{"formula": "CsIr2SnSb", "sg": "I4mm", "xc": "r²SCAN", "formation energy [eV/atom]": -0.30}
{"formula": "Cu3AuI6", "sg": "C2/m", "xc": "HSE06", "computed smallest direct gap [eV]": 0.48}